Computed values

## 3-cation-layer free-standing (001) slab of α-PbO2-structured TiO2 (Pbcn), clean slab, indexed to a 4.5 × 5.5 × 4.9 Å bulk cell
r2SCAN+rVV10 results
remark: not checked against measurements
tensile (+) or compressive (−) surface stress along the cell's 4.54 Å axis: 0.93 N/m
in-plane surface stress normal to the 4.54 Å lattice vector (positive = tensile): 0.95 N/m
abs. shear surface stress (along the 4.54 Å cell axis): 0.01 N/m